Within DFT (PBEsol), CsZnCuSe2 (Cmme) is found to have a CBM effective mass of 0.38 m_0.

Within r2SCAN meta-GGA, Mg2PbZnSe4 (I-42m) is found to have a CBM effective mass of 0.54 m_0.

Within r2SCAN meta-GGA, wolframite-type MgMoO4 is found to have a CBM effective mass of 1.81 m_0.

Mg2Zn4SSe2Te3 (Pm) was studied in r2SCAN+D4, where its CBM effective mass equals 0.17 m_0.

Within HSE06 hybrid DFT, RbLaSeTe (R3m) is found to have a CBM effective mass of 0.55 m_0.

Within r2SCAN-L, ScAgSSe (R3m) is found to have a CBM effective mass of 0.76 m_0.

In3PAs2 (I-4m2) was studied in r2SCAN meta-GGA, where its CBM effective mass equals 0.03 m_0.

Within optB86b-vdW, MgSb2 (I4_122) (remark: doubtful) is found to have a CBM effective mass of 0.17 m_0.